Computed values

According to HSE06 hybrid DFT, a chalcopyrite-type ZnGeP2(110) slab (9.7 Å slab) has a computed direct gap Eg,dir of 1.842 eV. When bulk ZnGeP2 (chalcopyrite, I-42d) is measured, the smallest direct gap is 2.37 eV (298 K).
At the GGA-PBEsol level, Pd substituting for Co (next to 4 Si and 4 V) in Co3V2Si4 [P-3m1] (8.33% Pd) shows a unit-cell parameter a of 3.759 angstrom, a lattice constant c of 9.671 angstrom, a mean dopant–neighbour distance over the 8 closest atoms of 2.456 angstrom and a relative change in volume per atom of 1.592 %.
According to rev-vdW-DF2, the (001) surface of orthorhombic BaCl2 [Pnma] (18.7 Å film) has a computed band-gap energy of 4.86 eV.
At the PET-OMAD-S (machine-learned potential) level, W2MoGe2Si4 [Imm2] shows a formation enthalpy of -0.35 eV per atom.
At the GGA-PBEsol level, the (100) surface of In2GaP3 [I-4m2] (4.0 Å film) shows a mean NN distance of 2.397 angstrom, a vertical distance between the film's topmost and bottommost nuclei of 2.646 angstrom and a smallest interatomic separation of 2.288 angstrom.
At the DFT-LDA level, the neutral Si self-interstitial (Si_{i}) in alpha-Si3N4 (Si-rich environment, 28 atoms per supercell) (remark: doubtful: it includes the strain energy of another functional's geometry) shows a formation energy of 5.18 eV.
At the HSE06 hybrid DFT level, Sn2SiGeO8 [Pm] shows a computed band-gap energy of 3.33 eV.
At the DFT-LDA level, an InGaAlP3(010) slab [Cm] (5.9 Å slab) (remark: doubtful: it includes the strain energy of another functional's geometry) shows a surface energy σ of 0.99 J/m².
At the r²SCAN+D4 level, the (11-20) surface of anti-CdCl2-type Cs2O [R-3m] (6.2 Å film) shows an ionisation energy of 2.31 eV.
According to PBE+D3(BJ), HfS3 [P21/m] (remark: doubtful) has a static k value of 10.9.
At the DFT-LDA level, an ordered Sc0.5Ga0.5N(11-20) slab [R-3m] (9.3 Å slab) shows a surface energy σ of 2.47 J/m².
At the optB86b-vdW level, Hf3Se5Te [Cm] (remark: doubtful: it includes the strain energy of another functional's geometry) shows a formation enthalpy of -1.26 eV per atom.